When a surface F atom (bonded to Al, and to Al of the adsorbate; 0.1 Å below the adsorbate-free surface's top heavy atom) beside intact adsorbed AlMe2Cl on AlN (0001) face with adsorbed fluorine (F/top-layer Al atomic ratio = 0.75) (adsorbate coverage of 1.00 per nm²) is calculated with r2SCAN+rVV10 (remark: the slab has an unscreened polarization field; at best metastable, as a reacted form is lower; a bond of the surface opens), the internuclear distance of the fluorine-aluminum bond is 1.77 Å and the F–Al bond length to the adsorbate is 1.77 Å.